clean Rh(111), ordered monolayer of the alkyne C8H6 (R-C≡CH → RCC* + ½ H2, R = phenyl), molecular coverage 4.02 nm⁻², 2 per periodic cell by rev-vdW-DF2 => mean number of bonds to the surface 5 per molecule, mean bond length from the molecule's C to the surface's Rh 2.06 Å